Formula, Symmetry, System, Method, Strain-induced change in total energy [meV atom⁻¹], Average of the two in-plane principal stresses (tension taken as positive) [GPa]
Cu2SiSe3, "Cc, #9", "(100) biaxial strain, ε = +1.5%", PET-OMat-S (machine-learned potential), 3.921, 1.933
LaMnPtGe2, I-4m2, -1% biaxial strain in the (001) plane, PET-OMat-S (machine-learned potential), 1.539, -1.276
Ba3CaAg4Se2Te2F4, I4mm, "+2.4% biaxial strain in the (001) plane, other dimensions held", SCAN+rVV10, 8.686, 2.678
Fe3CoPd2Ni6, "P4mm, #99", "(110) biaxial strain, ε = +1%", EAM (force field), 1.668, 2.239